Computed values

r2SCAN+rVV10//rev-vdW-DF2 predicts that Co(CO)₃* on CoSi₂(111) (Si-terminated) with 2.7 O per nm² pre-adsorbed (1.12 nm² cell) (remark: the same calculation in rev-vdW-DF2 missed its lab check on clean surfaces; the surface itself rearranges) has a formation energy (against Co(s), CH4(g), H2O(g) and H2(g)) of 5.07 eV.